formula, case, method, remark, result
bare NiAl(110), "surface Ni atom (bonded to 6 Al and 4 Ni, and to Zr of the adsorbate; 0.1 Å below the adsorbate-free surface's top heavy atom) beside intact adsorbed Zr(NMe2)4, coverage 1.08 per nm²", RPBE ΔSCF on r²SCAN+rVV10 geometries, "its lab check passed, but had no case like this", "binding energy of the Ni 2p3/2 photoemission line (zero at the Fermi level, calibrated using one measured line) 852.98 eV; Ni 2p3/2 core-level shift with respect to the substrate line 0.11 eV"
"clean NiSi(010) (Pnma setting, b the shortest axis)", "surface Ni atom (bonded to 5 Si, and to C of the adsorbate; 0.2 Å above the adsorbate-free surface's top heavy atom) beside reacted Mo(CO)6 (split into C5MoO5 (on Ni and Si) and CO (on Ni)), areal coverage of 0.89 per square nanometer", RPBE ΔSCF on r²SCAN+rVV10 geometries, "its lab check passed, but had no case like this; the thin slab distorts; the surface is metastable, as it has a lower form; its calibration, in a metal, may not carry over; other products may be lower", "binding energy of the Ni 2p3/2 photoemission line (zero at the Fermi level, calibrated using one measured line) 853.46 eV"